{"compound": "wurtzite Al0.75Sc0.25N with C on 2.08% of the anion sites and O on 2.08% of the anion sites", "system": "stress-free, one quasi-random Al36Sc12CN46O cell, single domain", "method": "r2SCAN+rVV10", "remark": "not checked against measurements", "elastic constant C11 [GPa]": 333, "elastic constant C12 [GPa]": 153, "elastic constant C13 [GPa]": 128, "elastic constant C33 [GPa]": 241, "elastic constant C44 [GPa]": 108}
{"compound": "ZnO (wurtzite), Ca content 8.33% of cation sites", "system": "(0001) layer biaxially strained by -2%, one quasi-random Zn44Ca4O48 structure, one polar domain", "method": "r²SCAN", "remark": "not checked against measurements", "elastic constant C11 [GPa]": 199, "elastic constant C12 [GPa]": 129, "elastic constant C13 [GPa]": 118, "elastic constant C33 [GPa]": 228, "elastic constant C44 [GPa]": 31}
{"compound": "GaN (wurtzite), Sc content 20.8% of cation sites", "system": "zero pressure, one Ga38Sc10N48 SQS, single-domain state", "method": "HSE06", "remark": "not checked against measurements", "elastic constant C11 [GPa]": 315, "elastic constant C12 [GPa]": 137, "elastic constant C13 [GPa]": 115, "elastic constant C33 [GPa]": 296, "elastic constant C44 [GPa]": 86}
{"compound": "polar orthorhombic (Pca21) HfO2 with Y on 6.25% of the cation sites and compensating vacancies on 1.56% of the O sites", "system": "(111) film at 0% biaxial strain, one quasi-random Hf30Y2O63 cell, single domain, axis 1 the long one and 3 along the polarization as counted from fluorite", "method": "PBEsol", "remark": "not checked against measurements", "elastic constant C11 [GPa]": 371, "elastic constant C22 [GPa]": 381, "elastic constant C33 [GPa]": 378, "elastic constant C23 [GPa]": 128, "elastic constant C13 [GPa]": 117, "elastic constant C12 [GPa]": 149}
{"compound": "polar Pca2₁ phase of Hf0.5Zr0.5O2 with 9.38 cat.% Pb and compensating vacancies on 4.69% of O sites", "system": "stress-free, one Zr15Hf14Pb3O61 SQS, monodomain, 1 = long axis, 3 = polarization direction with fluorite as the nonpolar reference", "method": "HSE06", "remark": "not checked against measurements", "elastic constant C11 [GPa]": 277, "elastic constant C22 [GPa]": 297, "elastic constant C33 [GPa]": 316, "elastic constant C23 [GPa]": 89, "elastic constant C13 [GPa]": 77, "elastic constant C12 [GPa]": 98}
{"compound": "Si-substituted wurtzite Al0.75Sc0.25N (cation-site fraction 6.25%) with compensating cation vacancies (cation-site fraction 2.08%)", "system": "(0001) layer biaxially strained by +2%, one quasi-random Al32Sc12Si3N48 structure, one polar domain", "method": "PBEsol", "remark": "not checked against measurements", "elastic constant C11 [GPa]": 284, "elastic constant C12 [GPa]": 124, "elastic constant C13 [GPa]": 114, "elastic constant C33 [GPa]": 164, "elastic constant C44 [GPa]": 106}
{"compound": "wurtzite Al0.67Sc0.33N with B on 16.7% of the cation sites", "system": "(0001) film at 0% biaxial strain, one quasi-random Al24Sc16B8N48 cell, single domain", "method": "r²SCAN", "remark": "not checked against measurements", "elastic constant C11 [GPa]": 289, "elastic constant C12 [GPa]": 150, "elastic constant C13 [GPa]": 121, "elastic constant C33 [GPa]": 207, "elastic constant C44 [GPa]": 96}
{"compound": "AlN (wurtzite), Y content 8.33% of cation sites", "system": "(0001) layer biaxially strained by +1%, one quasi-random Al44Y4N48 structure, one polar domain", "method": "r²SCAN", "remark": "not checked against measurements", "elastic constant C11 [GPa]": 342, "elastic constant C12 [GPa]": 127, "elastic constant C13 [GPa]": 110, "elastic constant C33 [GPa]": 306, "elastic constant C44 [GPa]": 114}
{"compound": "Si-doped, O-deficient polar orthorhombic Pca2_1 ZrO2 with Si on 6.25% of cation sites and uncompensated vacancies on 1.56% of O sites", "system": "stress-free, one Zr30Si2O63 SQS, monodomain, 1 = long axis, 3 = polarization direction with fluorite as the nonpolar reference", "method": "r2SCAN+rVV10", "remark": "not checked against measurements", "elastic constant C11 [GPa]": 320, "elastic constant C22 [GPa]": 368, "elastic constant C33 [GPa]": 364, "elastic constant C23 [GPa]": 127, "elastic constant C13 [GPa]": 105, "elastic constant C12 [GPa]": 125}
{"compound": "Al0.75Sc0.25N (wurtzite), In content 8.33% of cation sites", "system": "zero pressure, one Al32Sc12In4N48 SQS, single-domain state", "method": "r2SCAN+rVV10", "remark": "not checked against measurements", "elastic constant C11 [GPa]": 314, "elastic constant C12 [GPa]": 144, "elastic constant C13 [GPa]": 126, "elastic constant C33 [GPa]": 251, "elastic constant C44 [GPa]": 96}
{"compound": "polar orthorhombic (Pca21) HfO2 with Si on 12.5% of the cation sites, with the dopants filling adjacent cation planes in turn, normal to the polar phase's a axis", "system": "stress-free, Hf28Si4O64 cell, single domain, axis 1 the long one and 3 along the polarization as counted from fluorite", "method": "r²SCAN", "remark": "not checked against measurements", "elastic constant C11 [GPa]": 339, "elastic constant C22 [GPa]": 389, "elastic constant C33 [GPa]": 389, "elastic constant C23 [GPa]": 142, "elastic constant C13 [GPa]": 104, "elastic constant C12 [GPa]": 140}
{"compound": "Zr-substituted wurtzite AlN (cation-site fraction 18.8%) with compensating cation vacancies (cation-site fraction 6.25%)", "system": "zero pressure, one Al36Zr9N48 SQS, single-domain state", "method": "r2SCAN+rVV10", "remark": "not checked against measurements", "elastic constant C11 [GPa]": 302, "elastic constant C12 [GPa]": 129, "elastic constant C13 [GPa]": 114, "elastic constant C33 [GPa]": 258, "elastic constant C44 [GPa]": 94}
{"compound": "N-substituted o-ZrO2 (Pca2₁, polar) with N on 6.25% of anion sites and compensating vacancies on 3.12% of O sites", "system": "zero external stress, Zr32O58N4 periodic cell, one domain, index 1 for the long axis and 3 for the polar axis, pointing along P relative to fluorite", "method": "LDA", "remark": "not checked against measurements; the polar phase is strongly distorted; a more distorted form of the stress-free polar phase is lower", "elastic constant C11 [GPa]": 374, "elastic constant C22 [GPa]": 428, "elastic constant C33 [GPa]": 418, "elastic constant C23 [GPa]": 149, "elastic constant C13 [GPa]": 126, "elastic constant C12 [GPa]": 155}
{"compound": "wurtzite AlN", "system": "(0001) film at -2% biaxial strain, single domain", "method": "LDA", "remark": "not checked against measurements", "elastic constant C11 [GPa]": 434, "elastic constant C12 [GPa]": 174, "elastic constant C13 [GPa]": 116, "elastic constant C33 [GPa]": 432, "elastic constant C44 [GPa]": 107}
{"compound": "Zn,O-codoped wurtzite Al0.67Sc0.33N with 8.33% of the cation sites occupied by Zn and 8.33% of the anion sites by O", "system": "zero pressure, one Al28Sc16Zn4N44O4 SQS, single-domain state", "method": "r²SCAN", "remark": "not checked against measurements", "elastic constant C11 [GPa]": 298, "elastic constant C12 [GPa]": 152, "elastic constant C13 [GPa]": 126, "elastic constant C33 [GPa]": 186, "elastic constant C44 [GPa]": 99}
{"compound": "polar orthorhombic (Pca21) ZrO2 with Ti on 12.5% of the cation sites", "system": "(111) film at +2% biaxial strain, one quasi-random Zr28Ti4O64 cell, single domain, axis 1 the long one and 3 along the polarization as counted from fluorite", "method": "r²SCAN", "remark": "not checked against measurements; the polar phase is strongly distorted", "elastic constant C11 [GPa]": 178, "elastic constant C22 [GPa]": 349, "elastic constant C33 [GPa]": 343, "elastic constant C23 [GPa]": 110, "elastic constant C13 [GPa]": 33, "elastic constant C12 [GPa]": 67}
{"compound": "calcium- and titanium-codoped wurtzite AlN, with 8.33% and 8.33% of cation sites occupied, respectively", "system": "(0001) layer biaxially strained by +2%, one quasi-random Al40Ca4Ti4N48 structure, one polar domain", "method": "PBEsol", "remark": "not checked against measurements", "elastic constant C11 [GPa]": 292, "elastic constant C12 [GPa]": 117, "elastic constant C13 [GPa]": 113, "elastic constant C33 [GPa]": 221, "elastic constant C44 [GPa]": 104}
{"compound": "magnesium- and silicon-codoped wurtzite AlN, with 8.33% and 8.33% of cation sites occupied, respectively", "system": "(0001) layer biaxially strained by -1%, one quasi-random Al40Mg4Si4N48 structure, one polar domain", "method": "PBEsol", "remark": "not checked against measurements", "elastic constant C11 [GPa]": 380, "elastic constant C12 [GPa]": 146, "elastic constant C13 [GPa]": 107, "elastic constant C33 [GPa]": 361, "elastic constant C44 [GPa]": 102}
{"compound": "Al0.67Sc0.33N (wurtzite), Ga content 33.3% of cation sites", "system": "zero pressure, one Sc16Al16Ga16N48 SQS, single-domain state", "method": "HSE06", "remark": "not checked against measurements", "elastic constant C11 [GPa]": 303, "elastic constant C12 [GPa]": 144, "elastic constant C13 [GPa]": 128, "elastic constant C33 [GPa]": 228, "elastic constant C44 [GPa]": 91}
{"compound": "wurtzite AlN with Ga on 8.33% of the cation sites and La on 8.33% of the cation sites", "system": "stress-free, one quasi-random Al40Ga4La4N48 cell, single domain", "method": "LDA", "remark": "not checked against measurements", "elastic constant C11 [GPa]": 325, "elastic constant C12 [GPa]": 139, "elastic constant C13 [GPa]": 113, "elastic constant C33 [GPa]": 324, "elastic constant C44 [GPa]": 86}
{"compound": "polar Pca2₁ phase of HfO2 with 6.25 cat.% Mn and compensating vacancies on 3.12% of O sites", "system": "stress-free, one Hf30Mn2O62 SQS, monodomain, 1 = long axis, 3 = polarization direction with fluorite as the nonpolar reference", "method": "PBEsol", "remark": "not checked against measurements", "elastic constant C11 [GPa]": 351, "elastic constant C22 [GPa]": 361, "elastic constant C33 [GPa]": 368, "elastic constant C23 [GPa]": 124, "elastic constant C13 [GPa]": 111, "elastic constant C12 [GPa]": 137}
{"compound": "polar Pca2₁ phase of HfO2 with 3.12 cat.% Mn and compensating vacancies on 1.56% of O sites", "system": "stress-free, one Hf31MnO63 SQS, monodomain, 1 = long axis, 3 = polarization direction with fluorite as the nonpolar reference", "method": "r2SCAN+rVV10", "remark": "not checked against measurements", "elastic constant C11 [GPa]": 395, "elastic constant C22 [GPa]": 400, "elastic constant C33 [GPa]": 399, "elastic constant C23 [GPa]": 132, "elastic constant C13 [GPa]": 119, "elastic constant C12 [GPa]": 152}
{"compound": "GaN (wurtzite), Y content 33.3% of cation sites", "system": "(0001) layer biaxially strained by -1%, one quasi-random Ga32Y16N48 structure, one polar domain", "method": "r2SCAN+rVV10", "remark": "not checked against measurements", "elastic constant C11 [GPa]": 236, "elastic constant C12 [GPa]": 132, "elastic constant C13 [GPa]": 123, "elastic constant C33 [GPa]": 228, "elastic constant C44 [GPa]": 55}
{"compound": "magnesium- and tin-codoped wurtzite AlN, with 8.33% and 8.33% of cation sites occupied, respectively", "system": "zero pressure, one Al40Mg4Sn4N48 SQS, single-domain state", "method": "r²SCAN", "remark": "not checked against measurements", "elastic constant C11 [GPa]": 367, "elastic constant C12 [GPa]": 130, "elastic constant C13 [GPa]": 104, "elastic constant C33 [GPa]": 337, "elastic constant C44 [GPa]": 109}